1. Sr3Zn6Ga3PbGe2 (space group Fmm2): DFT-PBEsol formation energy -0.37 eV per atom
2. Cu₂SiSe₃ (space group Imm2, orthorhombic): MS0 density of states within about 0.4 eV of the Fermi level 0.097 states/eV per atom
3. MoCu₅ (space group R32, rhombohedral): HISS density of states within about 0.4 eV of the Fermi level 0.327 states/eV per atom, spin polarisation near the Fermi level -1.98 %, largest spin moment on one atom 2.521 μB
4. Mg2FeO4 (space group Fddd), neutral O interstitial, 28-atom cell: MS1 density of states within about 0.4 eV of the Fermi level 0.285 states/eV per atom, spin polarisation near the Fermi level 99.31 %, net spin moment of the cell 16 μB, largest spin moment on one atom 3.671 μB
5. W₄C₃Si (space group P6₃/mmc, hexagonal), indium at the silicon position, In doping level: 25%: DFT-PBEsol density of states within about 0.4 eV of the Fermi level 0.516 states/eV per atom
6. Mn5Ge (space group Cmmm), (100) surface, 3.7 Å film: optB86b-vdW+SOC (remark: doubtful) magnetic moment 1.22 μB per atom
7. Ta₂Mo₁₃ (space group P-1, triclinic): r²SCAN+rVV10 density of states within about 0.4 eV of the Fermi level 0.517 states/eV per atom
8. Ir₃Si (space group I4/mcm, tetragonal), palladium at the iridium position (13-fold site), substitution level 1/24: r²SCAN+SOC density of states within about 0.4 eV of the Fermi level 0.552 states/eV per atom